Relaxed structures from a DFT study of a regular Si-Ge bond near the interface of SiO2 on Ge(001)

They can include metastable forms and reference structures, such as a clean host or a free molecule. Learned potentials proposed many of the starting structures, and made any amorphous part.

A reaction's end (FGe96H5O71Si30), relaxed in r2SCAN:
203
Lattice="11.3532 0 0 0 11.3532 0 -0.0758 -0.4005 28.642" pbc="T T T"
O 10.926 0.084 0.056
O 0.013 5.688 0.372
O 5.658 11.223 0.381
Ge 9.848 10.128 0.65
Ge 6.973 6.896 0.795
Ge 10.291 4.382 0.899
Ge 6.701 1.12 1.078
Ge 2.029 1.847 1.112
Ge 3.665 3.695 1.069
Ge 4.529 10.043 1.056
Ge 1.159 6.79 1.158
Ge 8.447 5.476 2.162
Ge 11.179 8.572 2.156
Ge 0.074 2.735 2.301
Ge 5.68 8.342 2.326
Ge 8.456 11.276 2.288
Ge 5.471 2.731 2.393
Ge 2.724 5.467 2.45
Ge 2.874 11.291 2.381
Ge 9.835 7.023 3.595
Ge 1.34 9.838 3.647
Ge 9.914 1.333 3.668
Ge 7.042 4.121 3.67
Ge 4.211 6.945 3.719
Ge 7.112 9.783 3.734
Ge 4.233 1.267 3.9
Ge 1.333 4.114 3.893
Ge 8.473 2.724 5.102
Ge 5.653 5.546 5.127
Ge 11.235 5.619 5.124
Ge 2.759 8.399 5.083
Ge 8.494 8.365 5.145
Ge 11.311 11.248 5.108
Ge 5.683 11.182 5.195
Ge 2.783 2.693 5.255
Ge 9.848 4.175 6.541
Ge 1.351 6.994 6.545
Ge 4.184 9.786 6.546
Ge 9.909 9.809 6.543
Ge 1.34 1.279 6.6
Ge 7.089 1.293 6.565
Ge 4.236 4.141 6.582
Ge 7.047 6.97 6.555
Ge 5.648 2.707 7.985
Ge 11.28 2.748 7.951
Ge 2.785 5.564 7.96
Ge 8.447 5.561 7.99
Ge 5.609 8.373 7.952
Ge 11.31 8.407 7.992
Ge 2.775 11.211 7.979
Ge 8.49 11.22 7.969
Ge 4.206 1.278 9.386
Ge 9.888 1.318 9.364
Ge 1.369 4.136 9.385
Ge 7.051 4.135 9.412
Ge 4.205 6.971 9.386
Ge 9.876 6.976 9.409
Ge 1.364 9.822 9.422
Ge 7.028 9.8 9.361
Ge 5.619 -0.15 10.798
Ge 11.29 -0.07 10.8
Ge 2.783 2.694 10.804
Ge 8.473 2.696 10.797
Ge 5.614 5.548 10.808
Ge 11.31 5.55 10.813
Ge 2.805 8.4 10.796
Ge 8.432 8.407 10.807
Ge 7.053 1.261 12.195
Ge 4.216 4.103 12.213
Ge 9.904 4.087 12.217
Ge 1.391 6.997 12.195
Ge 7.009 6.985 12.236
Ge 9.829 9.892 12.187
Ge 1.359 1.3 12.265
Ge 4.2 9.804 12.25
Ge 11.302 8.503 13.504
Ge 5.653 2.653 13.605
Ge 2.807 5.542 13.592
Ge 8.454 5.515 13.561
Ge 2.753 -0.157 13.676
Ge 8.414 -0.107 13.707
Ge 11.298 2.697 13.719
Ge 5.581 8.385 13.705
Ge 9.923 6.999 14.807
Ge 4.183 1.283 15.039
Ge 7.083 4.071 14.997
Ge 1.343 4.229 15.067
Ge 4.142 6.959 15.113
Ge 1.348 9.767 15.115
Ge 6.981 9.801 15.147
Ge 9.852 1.281 15.172
Ge 0.374 6.193 16.206
Ge 3.047 3.021 16.302
Ge 5.493 5.309 16.334
Ge 8.702 8.472 16.27
Ge 8.794 3.076 16.435
Ge 2.235 7.859 16.361
Ge 5.528 -0.106 16.526
Ge 11.024 10.92 16.516
H 9.872 4.145 16.599
O 9.977 9.537 16.838
O 4.223 4.21 16.907
O 6.622 1.01 17.358
O 2.431 2.34 17.83
O 6.486 5.687 17.771
O 10.846 6.067 17.758
O 8.268 7.681 17.779
H 2.52 8.189 17.823
O 4.583 10.436 17.819
O 8.361 2.73 18.129
O 5.686 8.084 18.116
O -0.049 -0.009 18.224
Si 6.934 7.091 18.451
Si 7.026 1.956 18.609
O 1.259 4.524 18.723
Si 5.158 9.383 18.918
O 5.857 2.994 18.977
Si 2.193 3.275 19.122
Si 0.13 5.588 19.163
O 8.942 10.618 19.311
Si 10.545 10.739 19.53
O 3.542 3.915 19.706
O 6.408 9.999 19.709
O 0.794 6.866 19.904
O 11.038 9.244 19.895
O 7.252 1.114 19.962
O 4.048 8.89 19.967
Si 5.064 3.745 20.143
O 10.373 4.885 20.088
O 7.257 7.024 20.057
Si 7.624 10.918 20.188
O 1.544 2.418 20.33
O 5.582 5.226 20.442
O 10.841 0.359 20.787
Si 0.482 8.189 20.784
Si 6.866 5.875 21.142
O 9.532 2.613 21.209
Si 9.553 4.227 21.305
O 8.047 4.784 21.26
O 1.85 8.887 21.304
Si 3.388 8.397 21.351
O 3.353 6.771 21.472
O 5.148 2.986 21.575
O 1.651 4.55 21.839
O 7.86 10.654 21.755
Si 10.427 1.442 21.903
Si 1.593 2.903 21.88
O 11.052 7.693 22.12
Si 2.653 5.689 22.467
O 0.348 2.17 22.581
O 6.464 6.374 22.641
O 4.181 9.073 22.59
O 2.884 2.418 22.706
O 10.286 4.604 22.706
Si 4.247 3.266 22.895
O 9.643 0.676 23.096
O 3.855 4.826 23.143
Si 8.155 0.059 23.15
O 7.159 1.311 23.397
O 1.757 6.575 23.487
O 4.86 0.12 23.582
Si 0.353 7.399 23.58
Si 4.335 9.983 23.921
O 8.303 5.328 24.135
Si 5.783 1.269 24.236
O 5.063 2.708 24.152
Si 9.892 5.14 24.171
Si 7.042 6.312 24.163
O 0.608 8.82 24.29
O 7.888 10.346 24.323
O 10.665 6.527 24.449
O 7.532 7.791 24.548
O 2.888 10.163 24.597
O 5.454 9.341 24.911
Si 7.06 9.221 25.121
Si 1.636 9.477 25.335
O 10.204 4.118 25.395
O 6.106 5.734 25.378
O 6.087 1.021 25.818
O 8.3 2.43 26.104
H 9.178 0.987 26.16
O 0.838 10.55 26.249
F 9.566 0.135 26.263
O 2.241 8.296 26.267
Si 9.204 3.714 26.6
H 9.664 7.991 26.61
O 7.467 9.271 26.696
Si 6.84 2.074 26.787
O 6.002 3.469 26.839
Si 6.524 5.01 26.786
O 8.157 4.927 26.92
Si 8.661 8.552 27.539
Si 0.857 10.846 27.843
O 9.946 3.256 27.946
Si 2.487 8.335 27.858
O 1.73 0.835 28.084
O 5.951 5.79 28.09
O 7.185 1.507 28.239
O 3.993 8.791 28.209
H 3.949 3.652 28.278
O 2.12 6.894 28.455
O 1.514 9.487 28.504
O 8.102 7.432 28.553

A reaction's end (FGe96H5O71Si30), relaxed in r2SCAN:
203
Lattice="11.3532 0 0 0 11.3532 0 -0.0758 -0.4005 28.642" pbc="T T T"
O 10.941 0.083 0.049
O 0.025 5.679 0.357
O 5.664 11.22 0.377
Ge 9.846 10.125 0.639
Ge 6.981 6.894 0.789
Ge 10.296 4.372 0.874
Ge 6.726 1.116 1.05
Ge 2.055 1.857 1.123
Ge 3.685 3.706 1.06
Ge 1.165 6.783 1.141
Ge 4.55 10.038 1.063
Ge 8.463 5.477 2.148
Ge 11.187 8.57 2.143
Ge 0.082 2.737 2.289
Ge 5.694 8.334 2.33
Ge 8.463 11.275 2.285
Ge 5.497 2.733 2.368
Ge 2.734 5.472 2.442
Ge 2.894 11.29 2.385
Ge 9.846 7.021 3.586
Ge 1.348 9.838 3.64
Ge 9.924 1.333 3.662
Ge 7.055 4.125 3.658
Ge 4.217 6.947 3.719
Ge 7.123 9.781 3.733
Ge 4.258 1.276 3.889
Ge 1.341 4.116 3.884
Ge 8.482 2.727 5.094
Ge 5.662 5.545 5.121
Ge 11.245 5.62 5.118
Ge 2.765 8.4 5.081
Ge 8.506 8.364 5.141
Ge 11.319 11.249 5.103
Ge 2.797 2.696 5.244
Ge 5.696 11.185 5.191
Ge 9.855 4.177 6.536
Ge 1.358 6.995 6.543
Ge 7.055 6.97 6.55
Ge 4.191 9.79 6.54
Ge 9.918 9.81 6.54
Ge 1.352 1.282 6.59
Ge 7.099 1.296 6.561
Ge 4.244 4.143 6.578
Ge 11.289 2.749 7.944
Ge 5.616 8.375 7.947
Ge 5.655 2.708 7.981
Ge 2.792 5.565 7.956
Ge 8.453 5.562 7.986
Ge 11.316 8.408 7.99
Ge 2.782 11.214 7.975
Ge 8.497 11.221 7.965
Ge 4.211 1.28 9.384
Ge 9.895 1.321 9.36
Ge 1.374 4.138 9.382
Ge 7.056 4.137 9.409
Ge 4.21 6.974 9.383
Ge 9.88 6.978 9.407
Ge 1.37 9.825 9.419
Ge 7.033 9.802 9.357
Ge 5.624 -0.149 10.796
Ge 11.294 -0.068 10.797
Ge 2.786 2.696 10.802
Ge 8.478 2.698 10.795
Ge 5.617 5.551 10.806
Ge 11.315 5.551 10.811
Ge 2.809 8.402 10.796
Ge 8.435 8.409 10.805
Ge 7.056 1.264 12.194
Ge 4.217 4.106 12.212
Ge 9.907 4.089 12.216
Ge 1.393 6.999 12.196
Ge 7.011 6.988 12.236
Ge 4.205 9.807 12.25
Ge 9.832 9.894 12.185
Ge 1.36 1.303 12.264
Ge 11.301 8.505 13.505
Ge 5.653 2.655 13.604
Ge 2.809 5.545 13.595
Ge 8.455 5.518 13.56
Ge 2.753 -0.154 13.674
Ge 8.417 -0.104 13.706
Ge 11.299 2.699 13.721
Ge 5.583 8.388 13.707
Ge 9.919 7.003 14.811
Ge 4.179 1.286 15.039
Ge 7.083 4.074 14.994
Ge 1.343 4.232 15.071
Ge 4.144 6.963 15.116
Ge 1.35 9.769 15.114
Ge 6.985 9.806 15.147
Ge 9.852 1.284 15.174
Ge 0.37 6.195 16.21
Ge 3.046 3.025 16.309
Ge 5.497 5.313 16.337
Ge 8.701 8.477 16.279
Ge 8.788 3.079 16.437
Ge 2.233 7.861 16.364
Ge 5.523 -0.104 16.522
Ge 11.027 10.924 16.515
H 9.869 4.146 16.604
O 9.987 9.536 16.837
O 4.224 4.217 16.907
O 6.604 1.024 17.354
O 2.428 2.348 17.838
O 6.5 5.688 17.769
O 10.832 6.07 17.758
O 8.261 7.701 17.794
H 2.518 8.194 17.826
O 4.58 10.429 17.81
O 8.343 2.741 18.129
O 5.672 8.07 18.131
O -0.043 -0.002 18.224
Si 6.933 7.091 18.462
Si 7.006 1.969 18.607
O 1.234 4.522 18.729
Si 5.154 9.383 18.916
O 5.836 3.004 18.977
Si 2.181 3.283 19.13
Si 0.104 5.586 19.167
O 8.937 10.649 19.288
Si 10.539 10.752 19.524
O 3.525 3.943 19.703
O 6.411 10.001 19.693
O 0.762 6.864 19.915
O 11.014 9.251 19.887
O 7.23 1.124 19.957
O 4.044 8.908 19.974
Si 5.045 3.759 20.143
O 10.347 4.876 20.087
O 7.259 7.02 20.068
Si 7.62 10.931 20.173
O 1.545 2.425 20.344
O 5.571 5.237 20.44
O 10.834 0.364 20.788
Si 0.459 8.198 20.778
O 9.516 2.608 21.232
Si 6.855 5.873 21.152
Si 9.537 4.224 21.316
O 8.029 4.774 21.271
Si 3.369 8.41 21.348
O 1.831 8.897 21.287
O 3.337 6.784 21.471
O 5.119 3 21.574
O 7.869 10.663 21.734
Si 10.415 1.435 21.916
Si 1.581 2.91 21.895
O 1.635 4.559 21.852
O 11.034 7.724 22.126
Si 2.639 5.703 22.47
O 0.337 2.167 22.59
O 4.14 9.092 22.598
O 2.868 2.434 22.731
O 10.28 4.619 22.706
O 6.446 6.36 22.652
Si 4.235 3.281 22.904
Si 8.135 0.059 23.142
O 9.64 0.65 23.106
O 3.841 4.843 23.15
O 7.148 1.32 23.366
O 1.745 6.603 23.484
O 4.848 0.139 23.574
Si 0.337 7.417 23.58
Si 4.308 10.013 23.919
O 8.303 5.342 24.139
Si 5.785 1.282 24.228
O 5.065 2.724 24.152
Si 9.889 5.15 24.176
Si 7.019 6.295 24.179
O 0.587 8.838 24.307
O 7.81 10.332 24.285
O 10.655 6.546 24.449
O 7.469 7.784 24.57
O 2.854 10.22 24.592
O 5.395 9.35 24.926
Si 7.004 9.223 25.124
Si 1.636 9.488 25.332
O 10.22 4.137 25.395
O 6.101 5.683 25.389
O 6.094 1.016 25.801
H 10.517 10.901 25.926
O 8.292 2.462 26.048
F 9.601 10.958 26.133
O 2.263 8.328 26.262
O 0.799 10.557 26.262
Si 9.204 3.693 26.58
H 9.619 7.998 26.588
O 7.414 9.279 26.697
Si 6.891 2.049 26.763
Si 6.538 4.973 26.802
O 6.021 3.433 26.89
O 8.172 4.924 26.934
Si 8.631 8.578 27.521
O 9.956 3.238 27.929
Si 2.515 8.324 27.854
Si 0.891 10.844 27.884
O 1.767 0.827 28.088
O 5.959 5.778 28.093
O 7.249 1.446 28.204
O 4.016 8.77 28.218
H 3.946 3.655 28.263
O 2.118 6.884 28.425
O 1.545 9.48 28.502
O 8.086 7.473 28.563

A reaction's end (FGe96H5O71Si30), relaxed in r2SCAN:
203
Lattice="11.3532 0 0 0 11.3532 0 -0.0758 -0.4005 28.642" pbc="T T T"
O 0.01 5.678 0.342
O 5.647 11.214 0.374
Ge 9.819 10.124 0.635
Ge 6.925 6.877 0.797
Ge 10.24 4.384 0.902
Ge 3.668 3.701 1.03
Ge 4.497 10.055 1.047
Ge 6.684 1.124 1.06
Ge 2.014 1.87 1.065
Ge 1.139 6.806 1.173
Ge 8.414 5.486 2.174
Ge 11.154 8.587 2.163
Ge 0.061 2.743 2.281
Ge 5.645 8.345 2.314
Ge 8.436 11.283 2.275
Ge 5.452 2.73 2.384
Ge 2.718 5.459 2.429
Ge 2.847 11.313 2.361
Ge 9.816 7.026 3.598
Ge 1.337 9.843 3.642
Ge 9.907 1.33 3.655
Ge 7.028 4.103 3.672
Ge 4.194 6.939 3.712
Ge 7.096 9.778 3.718
Ge 4.221 1.264 3.889
Ge 1.326 4.111 3.878
Ge 8.468 2.716 5.098
Ge 5.641 5.54 5.12
Ge 11.228 5.615 5.114
Ge 2.749 8.395 5.078
Ge 8.474 8.368 5.143
Ge 11.301 11.247 5.102
Ge 2.774 2.69 5.245
Ge 5.67 11.177 5.183
Ge 9.841 4.171 6.535
Ge 1.34 6.992 6.54
Ge 4.175 9.782 6.541
Ge 9.896 9.809 6.537
Ge 1.331 1.278 6.593
Ge 7.077 1.286 6.557
Ge 4.223 4.139 6.576
Ge 7.033 6.965 6.55
Ge 11.273 2.746 7.947
Ge 5.599 8.37 7.949
Ge 5.639 2.704 7.977
Ge 2.775 5.562 7.955
Ge 8.438 5.558 7.983
Ge 11.298 8.405 7.986
Ge 2.767 11.209 7.973
Ge 8.479 11.217 7.966
Ge 4.198 1.275 9.381
Ge 9.88 1.316 9.36
Ge 1.361 4.133 9.382
Ge 7.043 4.131 9.406
Ge 4.196 6.968 9.383
Ge 9.866 6.973 9.404
Ge 1.355 9.82 9.416
Ge 7.019 9.796 9.359
Ge 5.611 -0.152 10.795
Ge 11.284 -0.072 10.797
Ge 2.777 2.691 10.801
Ge 8.466 2.694 10.794
Ge 5.607 5.545 10.804
Ge 11.302 5.548 10.809
Ge 2.797 8.398 10.792
Ge 8.425 8.404 10.804
Ge 7.047 1.259 12.193
Ge 4.211 4.099 12.211
Ge 9.897 4.085 12.214
Ge 1.384 6.995 12.193
Ge 7.003 6.982 12.235
Ge 4.193 9.803 12.248
Ge 9.822 9.889 12.185
Ge 1.355 1.297 12.264
Ge 11.298 8.502 13.502
Ge 5.651 2.652 13.606
Ge 2.802 5.539 13.589
Ge 8.45 5.513 13.561
Ge 2.75 -0.158 13.679
Ge 8.407 -0.11 13.705
Ge 11.293 2.695 13.716
Ge 5.575 8.384 13.702
Ge 9.921 6.996 14.806
Ge 4.185 1.28 15.043
Ge 7.08 4.07 15
Ge 1.34 4.225 15.066
Ge 4.136 6.958 15.109
Ge 1.342 9.766 15.116
Ge 6.975 9.797 15.146
Ge 9.846 1.28 15.167
Ge 0.372 6.189 16.206
Ge 3.046 3.017 16.301
Ge 5.489 5.311 16.334
Ge 8.698 8.468 16.267
Ge 8.792 3.072 16.437
Ge 2.231 7.858 16.36
Ge 5.533 -0.106 16.535
Ge 11.014 10.921 16.514
H 9.871 4.142 16.597
O 9.966 9.541 16.838
O 4.222 4.208 16.902
O 6.638 0.995 17.372
O 2.438 2.335 17.83
O 6.474 5.691 17.775
O 10.849 6.058 17.759
O 8.27 7.669 17.773
H 2.522 8.188 17.821
O 4.589 10.443 17.831
O 8.371 2.723 18.133
O 5.696 8.098 18.124
O 11.285 0.001 18.221
Si 6.935 7.092 18.454
Si 7.04 1.945 18.622
O 1.264 4.516 18.723
Si 5.163 9.39 18.931
O 5.868 2.982 18.983
Si 2.205 3.273 19.123
Si 0.141 5.586 19.163
O 8.942 10.594 19.339
Si 10.546 10.739 19.533
O 3.556 3.921 19.695
O 6.402 10.005 19.74
O 0.816 6.87 19.887
O 11.062 9.249 19.884
O 7.274 1.11 19.978
O 4.048 8.894 19.972
Si 5.074 3.741 20.144
O 10.389 4.897 20.101
O 7.262 7.026 20.058
Si 7.629 10.91 20.217
O 1.567 2.415 20.334
O 5.598 5.22 20.444
O 10.844 0.363 20.786
Si 0.495 8.186 20.773
Si 6.876 5.878 21.146
O 9.545 2.623 21.212
Si 9.568 4.237 21.318
O 8.062 4.794 21.269
O 1.855 8.883 21.314
Si 3.395 8.399 21.358
O 3.367 6.774 21.474
O 5.148 2.984 21.576
O 1.665 4.552 21.834
O 7.864 10.644 21.787
Si 10.438 1.45 21.903
Si 1.608 2.905 21.884
O 11.053 7.677 22.099
Si 2.664 5.691 22.467
O 0.361 2.173 22.579
O 6.469 6.38 22.642
O 4.184 9.078 22.599
O 2.893 2.424 22.719
O 10.299 4.608 22.721
Si 4.256 3.272 22.9
O 9.66 0.685 23.099
O 3.867 4.833 23.144
Si 8.174 0.068 23.172
O 7.161 1.305 23.398
O 1.762 6.579 23.48
O 4.85 0.138 23.571
Si 0.357 7.4 23.561
Si 4.342 10 23.922
O 8.314 5.347 24.136
Si 5.784 1.274 24.238
O 5.081 2.721 24.154
Si 9.902 5.15 24.185
Si 7.047 6.32 24.166
O 0.613 8.837 24.242
O 10.674 6.543 24.449
O 7.959 10.373 24.38
O 7.533 7.807 24.538
O 2.899 10.169 24.612
O 5.482 9.379 24.904
Si 7.083 9.237 25.124
Si 1.62 9.488 25.309
O 10.21 4.141 25.415
O 6.111 5.737 25.377
O 6.081 1.01 25.814
O 8.284 2.447 26.07
O 0.787 10.561 26.201
O 2.192 8.305 26.258
Si 9.183 3.696 26.587
H 9.649 7.924 26.633
O 7.49 9.266 26.703
Si 6.862 2.065 26.767
O 5.999 3.454 26.844
Si 6.518 4.994 26.781
O 8.15 4.929 26.925
F 1.552 3.85 27.537
Si 8.649 8.503 27.555
Si 2.434 8.349 27.848
Si 0.807 10.85 27.799
H 0.907 4.453 27.883
O 9.917 3.259 27.953
O 1.697 0.816 28.062
O 5.926 5.779 28.079
O 7.196 1.486 28.223
O 3.936 8.816 28.199
H 4.047 3.649 28.273
O 2.074 6.91 28.452
O 1.44 9.492 28.481
O 10.743 -0.312 28.554
O 8.075 7.406 28.577

A reaction's end (FGe96H5O71Si30), relaxed in r2SCAN:
203
Lattice="11.3532 0 0 0 11.3532 0 -0.0758 -0.4005 28.642" pbc="T T T"
O 0.017 5.69 0.337
O 5.712 11.23 0.414
Ge 7.085 6.893 0.732
Ge 10.307 4.364 0.853
Ge 9.816 10.276 0.905
Ge 6.709 1.168 1.102
Ge 2.014 1.851 1.111
Ge 3.633 3.726 1.063
Ge 1.133 6.807 1.141
Ge 4.554 10.063 1.059
Ge 8.468 5.455 2.155
Ge 11.161 8.584 2.176
Ge 0.087 2.772 2.322
Ge 5.763 8.367 2.272
Ge 5.445 2.77 2.39
Ge 2.887 11.307 2.38
Ge 8.453 0.106 2.475
Ge 2.717 5.514 2.45
Ge 9.814 7.035 3.605
Ge 1.333 9.875 3.65
Ge 7.032 4.147 3.677
Ge 4.247 6.996 3.681
Ge 9.942 1.465 3.795
Ge 7.11 9.832 3.761
Ge 4.223 1.301 3.906
Ge 1.341 4.161 3.905
Ge 11.324 -0.063 5.142
Ge 5.651 5.589 5.123
Ge 11.238 5.66 5.138
Ge 2.777 8.437 5.067
Ge 8.464 2.819 5.177
Ge 8.488 8.399 5.158
Ge 5.67 11.22 5.213
Ge 2.783 2.73 5.266
Ge 1.369 7.034 6.543
Ge 1.351 1.32 6.627
Ge 7.088 1.326 6.584
Ge 4.242 4.178 6.587
Ge 9.851 4.25 6.592
Ge 7.042 7.004 6.567
Ge 4.175 9.824 6.561
Ge 9.914 9.839 6.555
Ge 2.779 -0.105 8.004
Ge 8.492 -0.104 7.982
Ge 5.648 2.741 7.997
Ge 11.28 2.787 7.97
Ge 2.789 5.596 7.966
Ge 8.444 5.622 8.027
Ge 5.604 8.407 7.961
Ge 11.323 8.441 7.998
Ge 4.212 1.312 9.406
Ge 9.892 1.348 9.378
Ge 1.373 4.171 9.399
Ge 7.054 4.165 9.424
Ge 4.206 7.001 9.397
Ge 9.885 7.025 9.432
Ge 7.029 9.828 9.37
Ge 1.366 9.855 9.437
Ge 5.624 -0.124 10.809
Ge 11.293 -0.04 10.817
Ge 2.781 2.724 10.819
Ge 8.476 2.725 10.81
Ge 5.614 5.572 10.816
Ge 11.313 5.582 10.827
Ge 2.805 8.429 10.809
Ge 8.437 8.447 10.826
Ge 7.064 1.279 12.204
Ge 4.217 4.128 12.224
Ge 9.909 4.114 12.23
Ge 1.393 7.027 12.211
Ge 7.015 7.004 12.238
Ge 9.833 9.927 12.209
Ge 1.363 1.327 12.286
Ge 4.202 9.832 12.261
Ge 11.303 8.531 13.522
Ge 5.654 2.663 13.603
Ge 8.455 5.539 13.571
Ge 2.81 5.567 13.601
Ge 2.761 -0.13 13.698
Ge 8.421 -0.077 13.732
Ge 11.297 2.722 13.737
Ge 5.582 8.396 13.699
Ge 9.928 7.018 14.822
Ge 7.076 4.08 14.986
Ge 4.206 1.297 15.065
Ge 1.355 4.247 15.076
Ge 4.144 6.982 15.12
Ge 1.35 9.795 15.134
Ge 6.988 9.796 15.134
Ge 9.853 1.317 15.206
Ge 0.385 6.21 16.21
Ge 3.061 3.038 16.314
Ge 5.492 5.319 16.321
Ge 8.709 8.492 16.285
Ge 2.239 7.882 16.372
Ge 5.548 -0.135 16.527
Ge 8.769 3.107 16.46
Ge 11.032 10.954 16.543
H 9.831 4.189 16.644
O 9.972 9.578 16.837
O 4.216 4.243 16.939
O 6.718 0.911 17.35
O 6.569 5.692 17.697
O 2.414 2.317 17.814
O 10.852 6.081 17.759
O 8.279 7.739 17.813
H 2.524 8.204 17.837
O 4.613 10.413 17.831
O 8.307 2.758 18.147
O 5.68 8.04 18.146
O -0.039 -0.002 18.259
Si 6.96 7.077 18.448
Si 7.02 1.893 18.602
O 1.273 4.519 18.679
O 5.751 2.828 18.922
Si 5.179 9.359 18.935
Si 2.149 3.239 19.11
Si 0.136 5.564 19.149
O 8.974 10.595 19.36
Si 10.578 10.704 19.558
O 6.442 9.96 19.718
O 3.498 3.82 19.752
O 0.808 6.817 19.921
O 11.074 9.196 19.857
O 7.27 1.084 19.97
O 10.386 4.824 20.049
O 7.282 6.949 20.05
O 4.063 8.894 19.99
Si 5.042 3.653 20.095
Si 7.644 10.89 20.215
O 1.439 2.421 20.309
O 5.606 5.138 20.251
Si 0.495 8.152 20.78
O 10.897 0.264 20.854
Si 6.857 5.738 21.052
O 9.584 2.527 21.166
O 8.043 4.653 21.168
Si 9.562 4.143 21.253
O 1.86 8.847 21.308
O 3.38 6.735 21.449
Si 3.4 8.365 21.359
O 5.202 2.993 21.568
O 1.634 4.535 21.847
O 7.857 10.634 21.787
Si 10.461 1.386 21.927
Si 1.579 2.887 21.863
O 11.052 7.675 22.114
Si 2.659 5.668 22.452
O 0.37 2.133 22.61
O 2.91 2.387 22.611
O 6.377 6.112 22.556
O 4.173 9.031 22.617
O 10.268 4.538 22.66
Si 4.259 3.242 22.864
O 9.643 0.661 23.123
O 3.843 4.791 23.136
Si 8.152 0.05 23.179
O 7.137 1.285 23.411
O 1.79 6.591 23.463
O 4.829 0.103 23.572
Si 0.363 7.373 23.569
Si 4.299 9.973 23.931
O 5.039 2.68 24.142
Si 9.899 5.078 24.13
O 8.322 5.338 24.083
Si 7.002 6.236 24.051
Si 5.756 1.24 24.247
O 7.355 7.799 24.173
O 0.571 8.794 24.299
O 10.711 6.443 24.414
O 7.903 10.342 24.37
O 2.841 10.16 24.584
O 5.422 9.365 24.941
Si 7.027 9.14 25.001
O 10.185 4.045 25.347
Si 1.585 9.487 25.336
O 6.158 5.706 25.354
O 6.046 0.986 25.828
O 8.288 2.35 26.071
H 8.831 6.813 26.057
O 0.785 10.582 26.23
O 2.201 8.332 26.289
O 7.557 8.917 26.522
Si 9.214 3.589 26.564
Si 6.851 2.03 26.772
O 5.984 3.425 26.825
Si 6.55 4.947 26.757
O 8.166 4.788 26.939
Si 8.686 7.861 27.033
F 10.148 8.51 27.088
Si 0.779 10.854 27.832
O 10.006 3.196 27.913
Si 2.455 8.39 27.875
O 6.027 5.809 28.038
O 1.64 0.851 28.093
O 7.199 1.502 28.244
O 3.961 8.869 28.202
H 3.935 3.682 28.276
O 2.13 6.944 28.485
O 8.335 7.316 28.515
O 1.463 9.527 28.522
O 10.727 -0.316 28.608
H 8.626 9.559 28.579
